{"formula": "superlattice of alternating rutile TiO₂ and SnO₂ layers in the (100) orientation", "case": "1 and 1 cation planes in turn, stress-free", "xc": "DFT (LDA)", "remark": "not checked against measurements", "E_form from 0.5 rutile-type TiO₂ + 0.5 rutile-type SnO₂ [meV per formula unit]": 59.0}
{"formula": "TiO₂ (rutile phase, 8-f.u. supercell, 4 Ti replaced with Sn)", "case": "one quasi-random cell, stress-free", "xc": "DFT (LDA)", "remark": "not checked against measurements", "E_form from 0.5 rutile-type TiO₂ + 0.5 rutile-type SnO₂ [meV per formula unit]": 91.5}